Calculated properties

Crystal  Space group  Case  Method  Electronic density of states near the Fermi level (within about 0.4 eV) [states/eV per atom]
TiNbCN  #99  neutral missing Ti atom (next to 5 C and 1 N), calculated in a cell of 32 atoms  DFT-PBEsol  0.355